Simulation summary

[r2SCAN] Mg10Ga2TiV2O20 [P1], no spin: calculated smallest direct gap = 3.48 eV
[r2SCAN] CsTe3I [No. 4]: density ρ = 4.59 g/cc, decomposition energy (negative if stable) = 23 meV/atom, E_coh per atom = 2.44 eV per atom
[r²SCANh] Cr2ReO5 [No. 15]: total magnetic moment per atom = 0.00 μ_B/atom
[r2SCAN] Ra4ThMo2O12 [No. 166]: formation energy = -2.94 eV per atom
[r2SCAN] Y4N3 [No. 139]: volume per atom = 17.0 A^3/atom
[r2SCAN] Ba3CS [No. 160] (remark: the magnetic order is undecided): maximum local moment m_max = 0.10 μ_B, magnetisation μ0M = 0.00 T, unsigned degree of spin polarisation at EF = 39 %, magnetic energy difference ΔE = E_other − EFM (lowest-energy other order) = 3 meV per magnetic atom
[r²SCAN+U] Zn2Ni2O3(O2) [No. 166]: volume per atom = 9.6 A^3/atom
[a test of r²SCAN+U's magnetic order (no splitting calculated)] FeVO(PO4) [No. 15] (remark: not an altermagnet): mean AM spin splitting at the HSE06 level = 0.000 eV
[HSE06] CeY2H6 [No. 139]: calculated E_gap = 0.00 eV
[DFT (HSE06)] CuMo2F8 [No. 10], start: HSE06: HSE06 starting-point band gap for G0W0 = 1.99 eV
[r²SCAN+U] TlFeO(CO3) [No. 57]: formation energy = -1.44 eV per atom
[r²SCAN+rVV10] LiBrF4 (001) [No. 129]: ionisation energy = 7.78 eV
[r²SCAN+rVV10] ordered CuSe0.2S0.8 [No. 12]: density ρ = 5.13 g/cc, decomposition energy (negative if stable) = 5 meV/atom, E_coh per atom = 3.83 eV per atom, Fermi-level density of states = 0.27 per eV per atom
[r2SCAN] lead dibromide (111) [No. 225]: ionisation energy = 7.24 eV
[r2SCAN] Ho2In3 [No. 83]: volume per atom = 25.4 A^3/atom
[r²SCAN+rVV10] Hf2SnO6 [No. 29]: volume per atom = 12.0 A^3/atom
[r2SCAN] SrZrNSF [No. 59]: G-modulus = 54 GPa, Young's modulus = 135 GPa
[r2SCAN] AuGa3O6 [No. 127]: formation energy = -1.47 eV per atom
[r²SCAN+rVV10] CaMgO2 [R-3m]: density ρ = 3.51 g/cc, decomposition energy (negative if stable) = 92 meV/atom, E_coh per atom = 5.49 eV per atom
[r2SCAN] Rb2ScInF6 [No. 225]: formation energy = -3.25 eV per atom
[r2SCAN] rutile iron dioxide: density ρ = 4.94 g/cc, E_coh per atom = 4.87 eV per atom
[r2SCAN] Sr2MgO2(SO4) [No. 51]: density ρ = 4.19 g/cc, decomposition energy (negative if stable) = 76 meV/atom, E_coh per atom = 5.10 eV per atom
[r2SCAN] TiFeAl [No. 107]: G-modulus = 72 GPa, Young's modulus = 182 GPa
[PBEsol+DMFT at 600 K with a fixed double counting, paramagnetic] Co3Ga2 [No. 166], double counting: fixed, bands: pbesol, kelvin: 600: calculated paramagnetic-phase band gap from dynamical mean-field theory = 0.0 eV, mass renormalisation factor within DMFT = 2.36, Sommerfeld coefficient γ per formula unit from DMFT = 56.7 mJ/(mol K²), largest dynamically screened local magnetic moment along a single axis in the paramagnetic phase (DMFT) = 0.75 μ_B, max. local √⟨m_z²⟩ (DMFT) = 1.54 μ_B
[r2SCAN] ErFeZn2 [No. 164]: volume per atom = 17.4 A^3/atom
[PBEsol with spin-orbit coupling in second variation] MnFe2TcO6 [No. 146]: orbital magnetic moment of the most magnetic atom (PBEsol) = 0.00 μ_B
[r2SCAN] Ca3O2 [No. 193]: total magnetic moment per atom = 0.00 μ_B/atom
[HSE06] chalcopyrite cadmium silicon diarsenide: calculated E_gap = 1.51 eV; vs experiment: band gap 1.55 eV (chalcopyrite)
[LDA] Co2Ga3 [I4/mmm]: formation energy = -0.22 eV per atom
[PBEsol] TcFe2Co [No. 63]: density ρ = 10.30 g/cc, decomposition energy (negative if stable) = -7 meV/atom, Fermi-level density of states = 0.85 per eV per atom
[PBEsol] FeRhAl2 [P4/mmm]: bulk modulus B = 203 GPa
[r²SCAN+U] CsFeO2 [No. 182]: volume per atom = 19.2 A^3/atom